Computed values

Within HSE06, Mg$_{2}$HfSn$_{3}$I$_{14}$ (P1) is found to have a cell volume per atom of 45.1 Å³/atom.

Rb$_{2}$PdAu$_{2}$ (Cmce) was studied in r2SCAN+rVV10, where its density equals 8.11 g/cm^3, its E$_{hull}$ (compound itself excluded from the hull) equals -25 meV atom⁻¹, its crystal binding energy relative to isolated atoms equals 2.98 eV atom⁻¹ and its DOS at the Fermi level equals 0.23 per eV per atom.

TiSnWO$_{7}$ (P2$_{1}$/c) was studied in r2SCAN+rVV10, where its computed E$_{gap}$ equals 2.01 eV.

Within r2SCAN, Rh$_{2}$TaIn (I4/mmm) is found to have a shear modulus of 78 GPa and a modulus of elasticity in tension of 211 GPa.

Within PBEsol, Nb$_{9}$Rh$_{26}$Pd$_{9}$ (Cm) is found to have a density of 11.79 g/cm^3, an E$_{hull}$ (compound itself excluded from the hull) of 29 meV atom⁻¹ and a DOS at the Fermi level of 0.72 per eV per atom.

CaTi3O7 (P21/m) was studied in r2SCAN, where its cell volume per atom equals 11.8 Å³/atom.

The (11-20) surface of Sr3AlHfTaO9 (P3c1) was studied in r2SCAN, where its surface energy γ equals 1.53 J/m².

Experiment gives GaN (P63mc) a band gap of 3.45 eV (wurtzite, 298 K). Within HSE06, wurtzite GaN (P63mc) is found to have a computed E$_{g}$ (direct) of 3.20 eV.